- Ca<sub>2</sub>Ir<sub>2</sub>Ga<sub>3</sub> in C2/m: r2SCAN meta-GGA nearest-neighbour bond length d(Ir–Ga) 2.50 Å, nearest-neighbour bond length d(Ca–Ir) 2.92 Å
- Sr2AgN in Cmcm: r2SCAN meta-GGA nearest-neighbour bond length d(Sr–N) 2.56 Å, first-neighbor distance r(Ag–Ag) 2.96 Å
- MnSnGe<sub>2</sub>Br<sub>8</sub> in P-1: r²SCAN+U+rVV10 nearest-neighbour bond length d(Ge–Br) 2.54 Å, nearest-neighbour bond length d(Mn–Br) 2.64 Å, nearest-neighbour bond length d(Sn–Br) 2.94 Å
- LaIrO4 in P21/c: r2SCAN meta-GGA nearest-neighbour bond length d(Ir–O) 1.92 Å, nearest-neighbour bond length d(La–O) 2.33 Å
- Ba<sub>3</sub>Th<sub>2</sub>NpN<sub>6</sub> in C2/m: r2SCAN meta-GGA nearest-neighbour bond length d(Np–N) 2.26 Å, nearest-neighbour bond length d(Th–N) 2.46 Å, nearest-neighbour bond length d(Ba–N) 2.87 Å
- NaPu2Cl6 in P42/mnm: r²SCAN+rVV10 nearest-neighbour bond length d(Na–Cl) 2.76 Å, nearest-neighbour bond length d(Pu–Cl) 2.77 Å
- K2BC3N3 in Fdd2: r2SCAN meta-GGA nearest-neighbour bond length d(C–N) 1.18 Å, nearest-neighbour bond length d(B–C) 1.50 Å, nearest-neighbour bond length d(K–N) 2.86 Å
- Mg<sub>2</sub>Ag<sub>6</sub>Zn<sub>3</sub> in C2/m: r2SCAN meta-GGA nearest-neighbour bond length d(Ag–Zn) 2.63 Å, nearest-neighbour bond length d(Mg–Zn) 2.73 Å